First-principles data

When a 2H-AlGaN2 layer (20 µm, 1.8e16 cm⁻³ doping) is calculated with Golden-rule ionisation rates on PBE orbitals with energies corrected to HSE06, the holes' ionisation threshold is 5.57 eV. When the neutral zinc vacancy in orthorhombic Pt3Cu2Zn (#65) (at the Zn-rich extreme) is calculated with r2SCAN, the defect formation energy is 2.55 eV. We ran VASP (HSE06 on PBE+U geometries) on 4-nm-thick Sr-doped Ga22In14N36 and found that its level above the valence edge is 0.8068 eV, its barrier to electron capture is 0.218 eV, its log10 of the SRH lifetime is -7.17 s and its log10 of the internal quantum efficiency at 10 A/cm² is 1.67 %. We ran r2SCAN on orthorhombic perovskite CaHfO3 and found that its volume is 12.7 Å³/atom.